{"compound": "orthorhombic WPd4Au", "space_group": "Pmmm, orthorhombic", "system": "(110) facet, film 6.8 angstroms in thickness", "method": "HSE12", "calculated Eg [eV]": 0.0}
{"compound": "CaPt3P", "space_group": "Pm", "system": "neutral Ca vacancy, 30-atom cell", "method": "r2SCAN+SOC", "DOS within ~0.4 eV of EF [states/eV per atom]": 0.398}
{"compound": "trigonal HfNb7C6Si2", "space_group": "P3m1, trigonal", "system": "W-on-Nb substitution (W_Nb) (site 5 of 7), 3.57% W doping", "method": "r²SCAN", "remark": "doubtful: a reported test of magnetic order or of stability may not show what is said of it", "average of the 3 shortest interatomic distances from the doping site [Å]": 2.108}
{"compound": "Zr2Mn3Ge4", "space_group": "Fmmm", "method": "MACE-MPA-0 (machine-learned potential)", "heat of formation [eV per atom]": -0.4}